Simulation summary

Formula, Symmetry, Theory, Result
Al2Cu2PtNiHf2, P-4m2, r2SCAN, reflectance trough wavelength 520 nm; reflectance R(λ_dip) 39 %
TiH2Te2, C2/m, r²SCAN+rVV10, distance between nearest hydrogen atoms 0.75 angstrom; closest Ti–Te contact distance 2.77 angstrom
Au2CuLa, C2/c, r2SCAN, worst-axis ρ_0λ 22.4 ×10⁻¹⁶ Ω m²
Pd8SbTe2, C2/m, r2SCAN, Fermi-level density of states g(E_F) in the presence of SOC 0.42 per eV per atom